Computed values

## BiCoO3 [#160]
MS-B86bl results
maximum site-projected spin moment: 0.001 μB
observed: BiCoO3 (tetragonal, P4mm): ordered moment 2.93 μB (for Co, 300 K)

## PbMn2F6 [#162], spins alternating (11-20) planes
optB88-vdW+U+SOC results
maximum site-projected spin moment: 4.701 μB
max. abs. orbital moment on a single atom: 0.002 μB

## Y2MnS4 [Cmc21], spins ferromagnetic
r²SCAN results
maximum site-projected spin moment: 4.378 μB

## Cu4ZnCdO8 [#216]
r²SCAN results
maximum site-projected spin moment: 0.941 μB
median energy of optical excitations: 2.432 eV